crystal	space group	system	theory	remark	result
potassium zinc trifluoride fluoroperovskite	-	-	PBE	doubtful	reciprocal of the direction-averaged inverse hole effective mass 1.146 mₑ
CaMgF4	Pmmn	-	PBE+D3(BJ)	-	V/N 11.8 Å³/atom
cobalt triphosphide skutterudite	-	-	PBE	doubtful	density of states within about 0.4 eV of the Fermi energy 0.056 states/eV per atom
Ba2Ag2CS	P-6m2	V_Ba (q = 0) center, supercell size: 24 atoms, reference: pure elements	MACE-MPA-0 (machine-learned potential)	-	defect formation energy 1.42 eV
Zr5C2N3	R-3m	C_N (q = 0) center (site 2 of 2), 40-atom simulation cell	PBE	-	density of states within about 0.4 eV of the Fermi energy 0.255 states/eV per atom
Ti5Nb(010) slab	Cm	4.3 Å thin film	MACE-MPA-0 (machine-learned potential)	-	surface energy per unit area 1.80 J/m2
SnBiSbS4	-	2D slab	PBE0@PBE	doubtful: the k-points may have missed a band edge, or a crossing of bands	computed widest DOS gap near the Fermi level EF 1.642 eV; computed E_LUMO − E_HOMO 1.642 eV
Bi3Sb3Se3TeS5	-	2D slab	LDA	doubtful	CBM depth below vacuum 5.15 eV
Al3PAs2	Cc	neutral As vacancy (site 1 of 2), 36-atom cell	PBE	doubtful: the moment doesn't fit the electron count, so bands are partly filled on this k-mesh	total magnetic moment per cell 0.549 μ_B; maximum local spin moment 0.041 μ_B
HfZrTi2O8	P1	-	PBE	-	⟨ε∞⟩ 6.226; long-wavelength index of refraction (isotropic average) 2.495
CuSiO3 (copper(II) metasilicate)	Pmma	-	LDA	not the ground state; doubtful: it includes the strain energy of another functional's geometry	E_f -2.05 eV per atom
ZrMo2	I4_1/amd	Hf_Zr center, -0.8% biaxial strain in the (001) plane, 1/8 doping	PBEsol	-	unit-cell parameter a 5.282 Å; cell parameter along the c axis 7.593 Å; ⟨d⟩ from the doped site to its 16 NNs 3.144 Å; volumetric strain based on volume per atom -0.145 %